DFT results

Calculations on the initial uptake of Mo(CO)6 with no inhibitor on bare Mo(110) versus amorphous SiO2 with 4.1 Si-CH3 per nm² (under 10 Pa of precursor) with transition-state theory on r2SCAN+rVV10 (no better than guessing on published processes) (remark: this method missed its lab check on sticking probabilities; first steps on ideal surfaces, not a film's selectivity; one patch of a glass that a learned potential made; the slab may have a lower form; this approach missed its lab check on selectivity; uptake on Mo(110) may be too high) yield a log10 of the uptake rate on Mo(110) over that on methylated SiO2 (150 °C) of 13.8, a log10 of the uptake rate on Mo(110) over that on methylated SiO2 (250 °C) of 11.8 and a log10 of the uptake rate on Mo(110) over that on methylated SiO2 (350 °C) of 10.4.
Calculations on a Ga-on-N antisite defect in alpha-GaN (overall spin moment 0 μB when the defect charge is +4, 1 μB when it is +3) with HSE (remark: one charge is never the lowest (negative U); such energies were too low in their lab check) yield an Eem^vert (e⁻ capture, initial q = +4) of 1.44 eV, a vertical absorption energy for exciting an electron from the defect at charge +3 to the conduction band of 2.88 eV, a vertical emission energy for radiative hole capture at charge state +3 of 0.33 eV and an optical ionization energy (vertical) for hole detrapping from charge +4 of 1.77 eV.
Calculations on the gas-phase dissociative ionization e⁻ + MoCl3(NCMe)2 → MoCl2(NCMe)2⁺ + Cl + 2 e⁻ (NCMe: acetonitrile) with r2SCAN-D4//ωB97X-D3(BJ) (remark: not checked against measurements) yield a thermodynamic threshold energy at 0 K of 9.59 eV.
Calculations on an O atom (bonded to 2 In and 1 Ga; to 2 In, 1 Ga and 1 Zn without the defect; 3.48 Å from the defect) at an O vacancy (charge 0; the missing O was bonded to 1 Ga and 2 Zn; nearest metals Zn at 1.4 Å, Zn at 1.6 Å, Ga at 1.6 Å, Zn at 3.5 Å and Ga at 3.6 Å) in InGaZnO4 in a low-density amorphous state at 5.24 g/cm³ with r²SCAN (remark: such values missed their lab check; a learned potential made the glass) yield an electric quadrupole coupling constant C_Q of the O-17 nucleus of 3.19 MHz and a quadrupolar asymmetry parameter ηQ of 0.34.
With r2SCAN+rVV10, we obtain for the reaction SnCl4(g) + H* → SnCl3* + HCl(g) (exchange with a surface group; the two bonds swap partners) at a surface Ge atom next to Si on Si(001)-2x1:H (2.36 nm² slab cell) a d(Sn–Ge) at the TS (bond formed) of 2.90 angstrom, a d(Cl–H) at the TS (bond formed) of 1.83 angstrom, a R(Sn-Cl) in the transition-state geometry, bond broken of 2.61 angstrom, a R(Ge-H) in the transition-state geometry, bond broken of 1.75 angstrom and a lower bound on ν_imag at the transition state of 748 cm⁻¹.
With GGA-PBEsol, we obtain for a N interstitial in MnP-type NiSi (lowest-energy state along the hop path) (remark: a rival form or path lies close; not checked against measurements) a lowest principal elastic dipole moment (positive sign: defect expands the lattice) of 7.7 eV, a middle principal value of the elastic dipole tensor Pij (positive = expands the crystal) of 8.7 eV and a largest eigenvalue of the defect force-dipole tensor (positive when the defect expands the lattice) of 15.0 eV.
Calculations on thermal ALD of CoAl on Al/Co-terminated CoAl(110) from Co(CO)3(NO), then Al(CH3CH(CH2)CH3)3 (doses: 10 Pa for 2 s then 100 Pa for 10 s, with 5 s purges) with a mean-field microkinetic model on RPBE//rev-vdW-DF2 (worse than guessing on published processes) (remark: this model missed its lab check; growth from the precursor alone may be false; the model has no sink for the precursor's carbon, so any that stays limits growth; saturation is unsure, as dense layers rebuild the surface; no growth of CoAl, with solid Al2O3 favoured; that may be false, as this functional puts deposition too far uphill; not yet steady) yield a net growth per cycle (GPC) of Al at 300 °C of 0.00 atoms/nm² and a net growth per cycle (GPC) of Co at 300 °C of 0.14 atoms/nm².
With PBEsol on r2SCAN+rVV10 geometries, we obtain for (Ba + F)-doped rutile TiO2 (16-f.u. cell, 1 Ti replaced with Ba, 2 O replaced with F) (space group P1, lowest-energy configuration sampled, fully relaxed at zero pressure, a ≤ b in the parent rutile frame) (remark: not checked against measurements; the rutile cell is partly reconstructed; the rutile cell can't hold a distortion that may lower it) a mean Born dynamical charge of titanium in the a direction of 5.68 e, a mean Born effective charge Z*bb of Ti of 5.59 e, an avg. Ti Born effective charge (BEC, cc component) of 6.80 e, a mean Born dynamical charge of barium in the a direction of 2.91 e, a mean Born effective charge Z*bb of Ba of 2.93 e and an avg. Ba Born effective charge (BEC, cc component) of 3.57 e.
Calculations on the surface reaction CHC_ads → CH_ads + C_ads over Ni(111) with RPBE//rev-vdW-DF2 (remark: not checked against measurements) yield a ΔE of reaction with adsorbates at infinite separation of 0.50 eV.
With r2SCAN+rVV10, we obtain for O3 adsorbed on hydroxylated monoclinic HfO2(001), with 7.6 bridging OH per nm² (coverage 0.95 per nm², intact) a net charge of the adsorbed species by Bader partitioning of -0.24 e, a VL shift upon adsorption of 0.08 eV and a size of the Hirshfeld-partitioned spin moment on the adsorbed species of 0.27 μ_B.
With rev-vdW-DF2, we obtain for the band of the rock of GeH3 bonded to Ge (2 modes per cell) at the reacting site after the step GeH4(g) → GeH3* + H* (at neighbouring atoms of two dimers in one row (bare Ge and bare Ge)) on clean Si(001)-2×1 (2.4 nm² cell) (remark: not checked against measurements; the product may have lower forms) a surface-normal component of the infrared intensity per cell of 0.6 km/mol.
Calculations on Al at the coincidence interface of Ru(0001) with Al-terminated α-Al2O3(0001) (one solute atom per 0.76 nm², matched at 3:1 surface cells, rotated by 30°, Al2O3 strained by -1.6% and -1.6%) with GGA-PBEsol (remark: the same calculation in r2SCAN missed its lab check; an idealized interface, with no sites tried inside the Al2O3; the cell's two interfaces act on each other across the thin layer) yield a Rice-Wang change in work of separation per solute atom, solute on the Ru fracture surface (negative if embrittling) of -0.40 eV.
Calculations on the reaction MoO(CH3)F3* → MoOF3* + CH3* on Mo(110) with optB88-vdW//rev-vdW-DF2 (remark: this method puts whole depositions too far uphill) yield a ΔE of reaction with adsorbates at infinite separation of -0.66 eV.
Calculations on LaOs4As12 in Im-3, cubic (r2SCAN-optimized geometry) with LAK + Boltzmann transport with a constant relaxation time (remark: the same calculation in r2SCAN missed its lab check on Hall coefficients for a constant mean free path) yield an ordinary low-field Hall coefficient RH at 295 K (negative for electrons) of 16.1 ×10⁻¹⁰ m³/C.
With HSE06 on r2SCAN geometries, we obtain for an O atom (bonded to 3 In; 3.38 Å from the defect) at an O vacancy (charge +2; the missing O was bonded to 3 In; nearest metals In at 2.3 Å, In at 2.6 Å, In at 2.6 Å, Zn at 2.9 Å and In at 2.9 Å) in amorphous 5:1:3 indium-gallium-zinc oxide (remark: such values missed their lab check; a learned potential made the glass) an electric quadrupole coupling constant C_Q of the O-17 nucleus of 4.20 MHz.
Calculations on a C atom (in C5H7O2; bonded to O and 2 C; one of 2 alike) of reacted acetylacetone (enol) (split into C5H7O2 (on Zr) and H (on O)) on bare monoclinic ZrO2(-111) (coverage 0.75 per nm²) with PBEsol ΔSCF on r2SCAN+rVV10 geometries (remark: not checked against measurements; other products may be lower) yield a C 1s XPS chemical shift with respect to the C atom of gaseous acetylacetone that is bonded to O and 2 C and lies 1.31, 1.38 and 1.49 Å from its non-hydrogen neighbours of -0.77 eV.
Calculations on the ISF lying in the (111) plane of ZnS in F-43m, cubic (3% compressive strain normal to the plane, including the work done against the constant normal stress) with HSE06 on r2SCAN geometries yield a change in electron potential energy across the fault in the direction of the cation face of 0.038 eV.
With r2SCAN-D4//ωB97X-D3(BJ), we obtain for the gas-phase dissociation GaMe(OH2) → Ga(OH2) + CH3 (remark: not checked against measurements) a dissociation energy at 0 K of 2.49 eV.
With HSE, we obtain for the Cl dopant at the O site of amorphous In-Zn-O with cation ratio In:Zn = 5:1 (at an O site originally bonded to Zn at 2.04 Å, In at 2.27 Å, In at 2.32 Å, In at 2.43 Å, In at 2.53 Å) (remark: a learned potential made the glass; not checked against measurements; one site in one model) a transition level ε(+1/−1) measured down from the CBM of -1.15 eV.
With r2SCAN+rVV10, we obtain for 4H-SiC(0001), with one H on each top Si atom, after adsorbing 3.1 HCl per nm² (lateral cell area of 0.98 nm²) (remark: a rebuilt layer, which a real surface needn't reach; on the hexagonally stacked one of this polytype's two terraces) a mean QTAIM (Bader) atomic charge of added H bonded to 1 Si of -0.70 e and an average H–Si bond length of added H bonded to 1 Si of 1.473 angstrom.
Calculations on the aqueous cleavage of the Si-N bond of Si(NHSiH3)3-NH2 (a cluster model of silicon nitride) by HF with H3PO4 (3 further explicit waters, etchant at 1 mol/L, its parts already together, associative path) with LC-ωPBE-D3(BJ)/SMD//B3LYP-D4 (remark: this method missed its lab check) yield a Gibbs free energy change for forming the third intermediate (adduct) from the isolated reactants at 25 °C of -61.1 kJ mol⁻¹, a relative Gibbs energy of TS4 (Si-O bond breaking, 25 °C, separated reactants set to zero) of -17.1 kJ mol⁻¹, a Gibbs free energy of the fourth intermediate (adduct) relative to the separated reactants at 25 °C of -57.0 kJ mol⁻¹, a ΔG (separated reactants → TS5, H transfer, T = 25 °C) of -42.9 kJ mol⁻¹, a free energy of intermediate 5 (adduct) at 25 °C with respect to the separated reactants of -40.7 kJ mol⁻¹ and a free energy of the sixth transition state (Si-N bond breaking) relative to the isolated reactants at 25 °C of -16.3 kJ mol⁻¹.
Calculations on Si-for-Al substitution at the (21-30) 180° domain wall of wurtzite-structure AlN (kinked IDB*, kink spacing 2½ cells, migrating by kink motion, charge state +1, one defect per 82 Å² of wall) with HSE06 on r2SCAN+rVV10 geometries (remark: not checked against measurements; uncorrected for its images' field, which can attract the wall) yield an activation energy for the domain wall to step through the defect (easier direction) of 1.616 eV, a ΔE‡ of the domain-wall step through the defect, harder direction of 1.616 eV, an overall energy barrier for the domain wall to pass the defect, easier direction of 1.616 eV and a maximum cumulative energy rise as the domain wall passes the defect, harder direction of 1.677 eV.
Calculations on wurtzite AlN co-doped with 12.5% Mg and 12.5% Zr on the cation sublattice, with the dopants restricted to every other basal plane (Al36Mg6Zr6N48 periodic cell, no epitaxial constraint, relaxed lattice, free of domain walls) with HSE (remark: not checked against measurements) yield an elastic tensor component C11 of 326 GPa, an elastic tensor component C12 of 135 GPa, an elastic tensor component C13 of 117 GPa, an elastic tensor component C33 of 283 GPa and an elastic tensor component C44 of 97 GPa.
With B3LYP-D4/C-PCM with no outer waters, we obtain for aqueous-phase [Ag(H2O)5]+ (triangular bipyramid, multiplicity 1) (remark: a structure keeps a stray imaginary mode) a highest harmonic vibrational frequency of 3843 cm⁻¹.